[ωB97M-V//ωB97X-D3(BJ)] the gas-phase protolysis NbBr5 + HCOOH → Nb(HCOO)Br4 + HBr (remark: this method missed its lab check on activation energies): activation enthalpy at 298 K relative to the separated reactants on the singlet surface = -2.9 kJ mol⁻¹
[PBE0-D3(BJ)//ωB97X-D3(BJ)] gas-phase reaction between In(CH₃)₃ and atomic Cl yielding In(CH₂)(CH₃)₂ and HCl by abstraction (remark: the same calculation in ωB97M-V missed its lab check on activation energies; the saddle lies below the separated products): enthalpic barrier at 298 K from infinitely separated reactants along the doublet reaction path = -43.4 kJ mol⁻¹